Computed values

Task: estimate the LDA result for neutral antisite Sb on the In sublattice (Sb_In) in In3Sb (Pm-3m) (32-atom cell).
Answer: mean outward relaxation of the nearest neighbours around the defect 0.000 Å and greatest distance moved by any host atom 0.056 Å

Q: What does PBE give for a neutral missing S atom (V_S) in NbSF2 (P4/mmm) (32-atom cell)?
A: The mean outward relaxation of the nearest neighbours around the defect is 0.176 Å and the greatest distance moved by any host atom is 0.176 Å.

Q: What does PBEsol give for neutral antisite C on the Si sublattice (C_Si) in zinc-blende silicon carbide (54-atom cell)?
A: The mean outward relaxation of the nearest neighbours around the defect is -0.204 Å and the greatest distance moved by any host atom is 0.204 Å.

Task: estimate the r2SCAN result for a neutral Re vacancy in Re2C (P63/mmc) (24-atom cell).
Answer: mean outward relaxation of the nearest neighbours around the defect 0.018 Å and greatest distance moved by any host atom 0.116 Å